Compound	Symmetry	Case	Method	Theoretical E$_{gap}$ [eV]
Al$_2$VSbO$_8$	P3m1	1 + 1 superlattice	HSE06	4.67